{"formula": "hexagonal SiC", "sg": "P6_3mc", "case": "Sc substituting for Si at an a-type threading edge dislocation (TED), polytype 4H, 1/3⟨11-20⟩(1-100) slip system, ξ = [0001], minimum-energy core among those found, linear defect density of 1 per 10.1 Å", "xc": "r²SCAN", "remark": "this method missed its lab check in Si; may not be converged with the cell's size; a better reconstructed core would probably bind less", "defect–dislocation binding energy at E_F = E_V + 0.69 eV, positive for attraction [eV]": 4.09, "defect–dislocation binding energy at E_F = E_V + 1.38 eV, positive for attraction [eV]": 4.04}
{"formula": "cubic Si", "sg": "Fd-3m", "case": "Pd_Si at the 60° perfect dislocation, Burgers vector 1/2⟨110⟩, line along ⟨110⟩, glide plane (111), core structure: glide set, with a 5/7 ring and its core atoms paired along the line, one defect per 15.4 Å of line", "xc": "HSE06 on r²SCAN geometries", "remark": "the same calculation in r2SCAN missed its lab check", "defect–dislocation binding energy for q = 0, positive for attraction [eV]": 2.14}
{"formula": "cubic GaAs", "sg": "F-43m", "case": "Sn substituting for Ga at the Ga core of a 90° Shockley partial, Burgers vector 1/6⟨112⟩, line along ⟨110⟩, glide plane (111), core structure: glide set, with the double-period reconstruction, one defect per 16.0 Å of line", "xc": "r²SCAN", "remark": "this method missed its lab check in Si; includes the potential of a charged line, which depends on the cell", "defect–dislocation binding energy for q = +1, positive for attraction [eV]": 0.79}
{"formula": "cubic GaP", "sg": "F-43m", "case": "In substituting for Ga at the Ga core of a 90° Shockley partial, Burgers vector 1/6⟨112⟩, line along ⟨110⟩, glide plane (111), core structure: glide set, with the double-period reconstruction, one defect per 15.4 Å of line", "xc": "r²SCAN", "remark": "this method missed its lab check in Si", "defect–dislocation binding energy for q = 0, positive for attraction [eV]": 0.32}